Within WC, K2MgZrSe2S2 (P2/m) (remark: doubtful: it includes the strain energy of another functional's geometry) is found to have a mixing energy relative to K2MgZrS4 and K2MgZrSe4 in the P2/m structure of 3.979 meV/atom.